Calculated properties

C14 HfMn2 (P63/mmc) by LAK → spin moment of hafnium 0.30 Bohr magnetons, spin moment of manganese 3.69 Bohr magnetons